Computed values

Within r2SCAN+rVV10, monoclinic F$_{8}$H$_{2}$PbRh (space group C2/m, no. 12) is found to have a magnitude of the H quadrupole coupling constant of 0.153 MHz and a H NQR frequency ν$_{NQR}$ (highest line) of 0.116 MHz.
V2Rh3Cu (space group Cmmm) was studied in r2SCAN, where its magnetic moment equals 0.0 μB per atom.
Within r2SCAN+rVV10 shifted to the HSE06 gap, rhombohedral ClH$_{2}$Pr (space group R-3m, no. 166) (remark: 4f levels left out) is found to have a calculated energy difference ΔE (absorption onset minus band gap) of 0.10 eV, a photon energy at which the direct absorption coefficient reaches 10 μm⁻¹ of 2.77 eV, a 589 nm absorption coefficient due to k-conserving transitions of 0.00 per μm and an ideal solar conversion efficiency of a 0.5 micron thick PV cell without phonon-assisted absorption of 8.1 %.
hexagonal AgAuBa (space group P-6m2, no. 187) was studied in r2SCAN, where its elastic constant C$_{11}$ equals 82.9 GPa, its elastic constant C$_{12}$ equals 51.9 GPa, its elastic constant C$_{13}$ equals 28.3 GPa, its elastic constant C$_{33}$ equals 47.2 GPa and its elastic constant C$_{44}$ equals 20.2 GPa.